First-principles data

Ni₅SiB₂ in I4/mcm, no. 140
functional: DFT-r2SCAN
atomic volume: 9.3 Å^3/atom

AgPb3SbTe5 in R3m
functional: r2SCAN+rVV10
atomic volume: 31.7 Å^3/atom

Cs₂AsP₂ in Fmmm, no. 69
functional: DFT-r2SCAN
atomic volume: 37.6 Å^3/atom

RhYO₃ in Pnma, no. 62
functional: DFT-r2SCAN
atomic volume: 11.4 Å^3/atom

CsSb₃Te₂ in C2, no. 5
functional: r2SCAN+rVV10
atomic volume: 36.6 Å^3/atom

TlPdCsAs₂ in Cmcm, no. 63
functional: r2SCAN+rVV10
atomic volume: 29.1 Å^3/atom

Au₂ReNb₂ in I4/mmm, no. 139
functional: DFT-PBEsol
atomic volume: 16.5 Å^3/atom

B₄N₄Te₃ in P2, no. 3
functional: DFT-r2SCAN
atomic volume: 18.7 Å^3/atom

AlK₃Sb₂ in Ibam, no. 72
functional: r2SCAN+rVV10
atomic volume: 36.9 Å^3/atom

LiP₂ in C2/m, no. 12
functional: DFT-r2SCAN
atomic volume: 18.3 Å^3/atom

VNb₃Ba₂O₁₂ in P1, no. 1
functional: DFT-r2SCAN
atomic volume: 13.6 Å^3/atom

BaTe₂Br in Cmcm, no. 63
functional: r2SCAN+rVV10
atomic volume: 33.9 Å^3/atom

CaThV2O8 in I-4m2
functional: DFT-r2SCAN
atomic volume: 14.2 Å^3/atom

KGeH₃ in R3m, no. 160
functional: DFT-r2SCAN
atomic volume: 18.7 Å^3/atom

TaSnLaO₆ in P321, no. 150
functional: DFT-PBEsol
atomic volume: 13.5 Å^3/atom

Fe₂GdH₆ in F4̄3m, no. 216
functional: DFT-r2SCAN
atomic volume: 8.0 Å^3/atom

GaAsP₂O₈ in C2, no. 5
functional: DFT-r2SCAN
atomic volume: 11.9 Å^3/atom

IrOsSc₂ in Fm3̄m, no. 225
functional: DFT-r2SCAN
atomic volume: 16.4 Å^3/atom

LiKI₂ in Pna2₁, no. 33
functional: DFT-r2SCAN
atomic volume: 38.5 Å^3/atom

Ta₁₅HfO₃₅ in Pm, no. 6
functional: DFT-r2SCAN
atomic volume: 13.9 Å^3/atom

NiYSi in I4₁md, no. 109
functional: DFT-r2SCAN
atomic volume: 18.0 Å^3/atom

AgRb₂P in Cmcm, no. 63
functional: r2SCAN+rVV10
atomic volume: 30.4 Å^3/atom

ScCsH₄ in P4/mmm, no. 123
functional: r2SCAN+rVV10
atomic volume: 17.2 Å^3/atom

Rb2TlSbSe3 in P213
functional: r2SCAN+rVV10
atomic volume: 34.5 Å^3/atom